Computed values

## amorphous InGaZnO4 of low density (5.53 g/cm³), In atom (bonded to 5 O; 3.90 Å from the defect) at interstitial H (charge -1; as H on metal; nearest metals In at 1.9 Å, In at 2.0 Å, Zn at 2.2 Å, Ga at 3.2 Å and Zn at 3.3 Å)
HSE06 on r2SCAN geometries results
remark: such values missed their lab check, which had only other elements; a learned potential made the glass; usually not the lowest form at this charge
¹¹⁵In nuclear quadrupole coupling constant (C_Q): -206 MHz